Calculated properties

Q: What does HSE06 give for Cl incorporated on the N sublattice in aluminum nitride (AlN) (charge -1, spin 1/2, about Cs symmetry, nucleus: Cl with 4 Al at 2.10 to 2.36 Å, part of the defect, 2.31 Å from the atom with the most spin) (remark: the sign means little, as η is near 1)?
A: The CQ(³⁵Cl) is -2.05 MHz and the asymmetry parameter of the electric-field-gradient (EFG) tensor is 0.99.

Task: estimate the HSE06 result for Cl incorporated on the C sublattice complexed with a Si-site vacancy in 4H-SiC (space group P6₃mc) (4H polytype, charge +2, spin 3/2, on the hexagonal site of Si and the quasi-cubic site of C, about Cs symmetry, nucleus: Cl with 3 Si at 2.29 to 2.34 Å, part of the defect, 3.04 Å from the atom with the most spin) (remark: a state with opposed spins is lower; the ground state is unsure).
Answer: CQ(³⁵Cl) 12.3 MHz, asymmetry parameter of the electric-field-gradient (EFG) tensor 0.12, atomic spin population (Voronoi partitioning) 0.063 electrons, PAW-sphere s spin population of the atom 0.006 electrons, p-orbital spin population in the atom's PAW sphere 0.027 electrons and Nd↑ − Nd↓ in the atom's PAW sphere 0.005 electrons

Task: estimate the DD-PBE0 on HSE06 geometries result for Cl incorporated on the O sublattice complexed with an Al-site vacancy in corundum (Al₂O₃) (charge -1, spin 1/2, about C1 symmetry, nucleus: Cl with 3 Al at 2.18 to 2.37 Å, part of the defect, 2.63 Å from the atom with the most spin).
Answer: CQ(³⁵Cl) 14.4 MHz and atomic spin population (Voronoi partitioning) 0.052 electrons